Calculated properties

[r2SCAN+rVV10] amorphous Ge–Si–Te–Se (25 at.% Ge, 6 at.% Si, 41 at.% Te and 28 at.% Se) (remark: a learned potential made the glass): average Born effective charge of Ge = 2.17 e, average Born effective charge of Se = -1.61 e, average Born effective charge of Si = 2.40 e, average Born effective charge of Te = -0.58 e
[r2SCAN+rVV10] amorphous ZrBiOx (Zr:Bi = 60:40) (remark: a learned potential made the glass; this method failed its lab check; its conductivities tend to be low): κ_AF at 300 K = 0.717 W/m-K, thermal diffusivity (300 K) = 0.315 mm²/s